Computed values

ordered GaAs0.25Sb0.75 (space group #115), neutral V(As) center, 32-atom simulation cell, with respect to the elemental phases by DFT-LDA (remark: doubtful: it includes the strain energy of another functional's geometry) -> energy of formation 3.24 eV
ordered Sc0.5Ga0.25Al0.25N (space group #6), neutral V(N) center (next to 1 Al, 2 Ga and 1 Sc), 32-atom simulation cell, with respect to the elemental phases by r2SCAN meta-GGA -> energy of formation 3.89 eV
Fe2Pt3Ni3 (space group #98), neutral V(Ni) center (next to 4 Fe, 4 Ni and 4 Pt), 32-atom simulation cell, with respect to the elemental phases by PET-OMat-S (machine-learned potential) -> energy of formation 1.70 eV
Ga3AlN2As2 (space group Pm), neutral Li interstitial, 32-atom cell, from the pure elements by r2SCAN meta-GGA (remark: doubtful: a reported test of magnetic order or of stability may not show what is said of it) -> energy of formation -0.74 eV
Y6ZnGeN8 (space group #111), neutral V(N) center (next to 3 Y and 1 Zn), 32-atom simulation cell, with respect to the elemental phases by PET-OMat-S (machine-learned potential) -> energy of formation 2.25 eV
ordered ZnIn0.5Al1.5O4 (space group #166), neutral V(O) center (next to 3 Al and 1 Zn), 28-atom simulation cell, with respect to the elemental phases by MS-B86bl (remark: doubtful: it includes the strain energy of another functional's geometry) -> energy of formation 5.68 eV
BiTeO4 (space group #9), neutral Bi(Te) center (6-fold site), 24-atom simulation cell, with respect to the elemental phases by MACE-MPA-0 (machine-learned potential) -> energy of formation 1.78 eV
AgCuAl6 (space group #225), neutral V(Al) center, 32-atom simulation cell, with respect to the elemental phases by MS-PBEl (remark: doubtful: it includes the strain energy of another functional's geometry) -> energy of formation 0.39 eV
Ca2LaTaO6 (space group R-3), neutral O vacancy, 30-atom cell, from the pure elements by HSE06 hybrid DFT -> energy of formation 6.62 eV
V5Ga3 (space group #119), neutral v(V) center (next to 6 Ga and 6 V), 32-atom host supercell, V-rich regime by DFT (PBEsol) -> energy of formation 1.66 eV
Sc3CoCu2 (space group #65), neutral V(Sc) center (8-fold site), 24-atom simulation cell, with respect to the elemental phases by SevenNet-0 (machine-learned potential) -> energy of formation 0.97 eV
ordered W1.5Mo1.5Al (space group #155), neutral V(Mo) center, 32-atom simulation cell, with respect to the elemental phases by OFR2 (remark: doubtful: it includes the strain energy of another functional's geometry) -> energy of formation 3.59 eV